the H2O/2OH defect from one additional water molecule in reduced-density a-InGaZnO4 (4.75 g/cm³) (at a site beside a void where it rests at charge 0 as two hydroxyls, with O bonded to Zn at 2.00 Å, In at 2.30 Å, In at 2.51 Å, and O bonded to Zn at 2.01 Å, In at 2.19 Å, Fermi level at the conduction band minimum, against water vapour) was studied in DD-PBE0 (remark: a learned potential made the glass; not checked against measurements, and a related check on crystals missed; without dispersion; one site in one model), where its formation energy of the defect in the 0 charge state equals -0.89 eV.
Within DFT-PBEsol, V_Ru–V_Ru divacancy in hexagonal Ru [P63/mmc] (remark: the same calculation in r2SCAN missed its lab check on diffusion in compounds, but not in pure metals) is found to have a formation energy E_f of 5.91 eV.
Within DFT (r2SCAN), F_O in amorphous In-Ga-Zn-O (In:Ga:Zn = 3:2:1) (on the oxygen site formerly bound to gallium at 1.89 Å, zinc at 1.94 Å and indium at 2.18 and 2.49 Å, Fermi energy at the conduction band edge, with respect to ½F2 and ½O2) (remark: a learned potential made the glass; not checked against measurements; one site in one model) is found to have a formation energy of the defect in the +1 charge state of -0.96 eV.
Within rev-vdW-DF2, Ti(HBr)(NH) on N/Ti-terminated TiN(100) (remark: this method missed its lab check) is found to have a formation energy referenced to solid Ti and gas-phase HBr, NH3 and H2 of -0.02 eV.
Within RPBE//rev-vdW-DF2, Ni(cyclo[CCHCHCHCH]) adsorbed on Ni/Si-terminated NiSi(010) (axes b < a < c) (remark: the same calculation in rev-vdW-DF2 missed its lab check) is found to have a formation energy referenced to solid Ni and gas-phase CH4 and H2 of 6.03 eV.
nitrogen vacancy near the Si4O5N2/Si(001) interface (0.1 Å into the amorphous Si4O5N2 from interface 2, site bonded to 3 Si, E_F at the VBM of Si, vs. N2 molecules) was studied in hybrid DFT (HSE06) (remark: one site in one model; the defect moves or rebonds away from this site; not checked against measurements), where its formation energy, charge state +1 equals 2.15 eV and its formation energy, charge state 0 equals 3.20 eV.
interstitial Cl in amorphous In-Zn-O with an In/Zn atomic ratio of 1/2 (at a site where it rests at charge -1 as a chloride ion, with Cl bonded to In at 2.64 Å, Zn at 2.82 Å, In at 2.89 Å, Fermi level at the conduction band minimum, against ½Cl2) was studied in hybrid DFT (HSE06) (remark: a learned potential made the glass; not checked against measurements; one site in one model), where its formation energy of the defect in the -1 charge state equals -0.66 eV.
Within DD-PBE0, interstitial F in amorphous In-Ga-O with an In/Ga atomic ratio of 1/2 (site-averaged, Fermi level at the conduction band minimum (n-type limit), ½F2 reference) (remark: a learned potential made the glass; not checked against measurements) is found to have a formation energy of the defect in the -1 charge state of -3.68 eV.
Within DFT (r2SCAN), N on O's site in amorphous In-Ga-Zn oxide (In:Ga:Zn = 1:3:2) (at an O site originally bonded to Ga at 1.82 Å, Ga at 1.88 Å, Zn at 1.94 Å, Fermi level at the conduction band minimum, against ½N2 and ½O2) (remark: a learned potential made the glass; not checked against measurements, and a related check on crystals missed; a single hole may be bound too weakly; one site in one model) is found to have a formation energy of the defect in the 0 charge state of 4.54 eV.
IrO(CH2CHCH2) adsorbed on Ir(111) was studied in rev-vdW-DF2 (remark: this method missed its lab check), where its formation energy referenced to solid Ir and gas-phase CH4, H2O and H2 equals 3.50 eV.
BC_ads on rhodium (111) was studied in rev-vdW-DF2 (remark: this method missed its lab check), where its formation energy w.r.t. BH3(g) + CH4(g) + H2(g) equals 0.39 eV.
Within optB88-vdW//rev-vdW-DF2, SiIOC(CH3)(CHC(CH3)(O)) adsorbed on Si-terminated NiSi2(111) (remark: the same calculation in rev-vdW-DF2 missed its lab check) is found to have a formation energy relative to CH4(g), H2O(g), SiH4(g), HI(g) and H2(g) of 2.09 eV.